First-principles data

Pb migration along the O–Ge–O pathway (Ge substituted for Si⁴⁺) at the Si(111)/SiO2 interface (model B, around site 1, Si–O–Si angles of 124° and 143°) by HSE06 (CP2K, on a learned potential's structure, mesh: 2) => form. energy w.r.t. the atom in c-Si 0.95 eV
a Σ5(210) grain boundary in Cu with C in hole 2, in a 2-fold cell by PET-MAD (a learned potential, grain ang: 20, relaxed ang: 14) => average segregation energy per defect -0.65 eV, γGB 0.62 J m-2, excess volume 0.535 Å
As hopping along Si⁰-Si¹⁺-O at a thick Si(001)/SiO2 interface, model G (entry 26: Si-Si 2.33 Å, Si-O-Si 137°) by HSE06 (CP2K, on relaxed structures, arrangements: 3, auxiliary basis: admm-tz2p) => reaction energy of the hop -0.760 eV
Si hopping along Si⁰-C(for Si²⁺)-O at a Si(110)/SiO2 interface, model C (entry 52: Si-Si 2.36 Å, Si-O-Si 141°) at +1.0% strain by r2SCAN (VASP, on a learned potential's structure, mesh: 2) => form. energy w.r.t. the atom in c-Si 3.24 eV
Σ5(210) boundary in Rh with co-segregated B (interstitial position 1) and P (open substitutional position) by r2SCAN (VASP, on a learned potential's structure, coarse mesh) => average segregation energy per defect -1.25 eV
atomic oxygen on a +1% strained Tc(0001) surface by r2SCAN (VASP, free layers: 3, k points: 12, layers: 7) => ΔE_ads(O, θ = 1/4 ML) -3.92 eV, energy of adsorption of additional oxygen from 1/4 up to 1/2 monolayer coverage -3.63 eV
a Σ3(111) grain boundary in Ir with Si for its roomy atom, in a 3-fold cell by r2SCAN meta-GGA => average segregation energy per defect -0.0500 eV, excess volume 0.654 Å
a Σ3(111) grain boundary in Mo with S for its roomy atom and C for its tight atom by r2SCAN meta-GGA => excess volume 1.15 Å, specific resistance 1.645 fΩ m²
Σ9(114) GB in tungsten with interstitial O at site 1 in a 2-fold supercell by r2SCAN (our DFT code, on a learned potential's structure, mesh ang: 32) => average segregation energy per defect -2.53 eV, γGB 1.72 J m-2
P-on-Ge defect in atomic layer 5 (site 3, next to 2 Ge and 2 Si atoms) of the Si0.5Ge0.5/amorphous Ti0.50(Si,Ge)0.50 junction, sample 22 by a tunnelling model on HSE06 + spin-orbit coupling => log10 of the specific contact resistivity in Ω·cm² -9.48
zirconium (0001) surface with adsorbed O from an O2 exposure of 31 × 10⁻⁶ Torr·s at 400 K by kinetic Monte Carlo on the mean of r2SCAN and BEEF-vdW (remark: a bulk oxide is more stable) => θO 0.83 ML
O2 on Ru(0001) at zero precoverage by BEEF-vdW (VASP, free layers: 3, k points: 12, layers: 6) => O2 dissociation activation energy Ea 0.00 eV, dissociative ΔE_ads of O2 -5.17 eV, WF before O2 adsorption 5.18 eV